interstitial H in amorphous InGaZnO4 of low density (4.75 g/cm³), mean over sites
functional: DFT-HSE06
remark: a learned potential made the glass; not checked against measurements; leaves out levels buried in the valence band, so may be too shallow; some of its traps are shallow in r2SCAN, and may ionise in a larger cell
filled Kohn-Sham defect level relative to the conduction band minimum (charge -1, as a hydroxyl beside two trapped electrons): -0.93 eV

H-occupied O vacancy in amorphous In-Ga oxide with In:Ga = 1:2, averaged across sites
functional: DFT-HSE06
remark: a learned potential made the glass; not checked against measurements; leaves out levels buried in the valence band, so may be too shallow; some of its traps are shallow in r2SCAN, and may ionise in a larger cell
filled KS defect level referenced to the conduction-band minimum, charge -1: -1.18 eV

H-occupied O vacancy in amorphous In-Zn oxide with In:Zn = 1:5, averaged across sites
functional: HISS
remark: a learned potential made the glass; not checked against measurements; leaves out levels buried in the valence band, so may be too shallow; some of its traps are shallow in r2SCAN, and may ionise in a larger cell
filled KS defect level referenced to the conduction-band minimum, charge -1: -0.89 eV